When K2Cd3Ge2S8 (space group C2) is calculated with r²SCAN+rVV10 shifted to the HSE06 gap, the lowest photon energy with direct absorption coefficient α_dir ≥ 1 μm⁻¹ is 3.28 eV, the calculated absorption onset relative to the band gap is 0.45 eV, the lowest photon energy with direct absorption coefficient α_dir ≥ 10 μm⁻¹ is 3.96 eV, the 589 nm absorption coefficient due to k-conserving transitions is 0.00 per μm and the ideal PCE at 0.5 μm absorber thickness (direct transitions only) is 2.3 %. We ran r²SCAN+rVV10 on C32H24Cl2Cu2N4O6 (space group P-1) and found that its energy above the convex hull is 198 meV per atom, its crystal binding energy relative to isolated atoms is 5.23 eV per atom and its volumetric mass density is 1.80 g cm⁻³.